Calculated properties

* Ta5Se8 (P-3m1): r2SCAN, from the optical spectrum plasma energy of the free electrons 2.58 eV
* AsCuHoO (P4/nmm): r2SCAN, from the optical spectrum plasma energy of the free electrons 3.63 eV
* Ir3In3Ge4 (Im-3m): r2SCAN, from the optical spectrum plasma energy of the free electrons 3.28 eV
* ZrTa3S8 (Pmma): r2SCAN, from the optical spectrum plasma energy of the free electrons 1.28 eV
* AuLiMgPtSb2 (Pmm2): r2SCAN+rVV10, from the optical spectrum plasma energy of the free electrons 5.51 eV
* GeIn3O6 (Ia-3): r2SCAN+rVV10, from the optical spectrum plasma energy of the free electrons 3.16 eV
* Sr2CaLaIr (P4/mmm): r2SCAN, from the optical spectrum plasma energy of the free electrons 2.87 eV
* Co2I3N5Ti10 (P-4m2), wavelength: 555, thickness: 200: r2SCAN, from the optical spectrum plasma energy of the free electrons 2.64 eV
* Ta3As2 (I4/mmm): r2SCAN+rVV10, from the optical spectrum plasma energy of the free electrons 4.02 eV
* Sc2HfS4 (C2/m): r2SCAN, from the optical spectrum plasma energy of the free electrons 4.28 eV
* Ga6N5 (P3m1): r2SCAN, from the optical spectrum plasma energy of the free electrons 3.56 eV
* Cu5NiGa2S8 (P-42m): r2SCAN, from the optical spectrum plasma energy of the free electrons 2.16 eV
* SrCaV2O6 (Pmn21), wavelength: 633, thickness: 10: r2SCAN, from the optical spectrum plasma energy of the free electrons 2.69 eV
* Cu2MgS3 (Cc): r2SCAN, from the optical spectrum plasma energy of the free electrons 2.69 eV
* Bi6Nd14O15 (Immm): r2SCAN, from the optical spectrum plasma energy of the free electrons 2.70 eV
* NbTeS4 (P21/c): r2SCAN, from the optical spectrum plasma energy of the free electrons 3.69 eV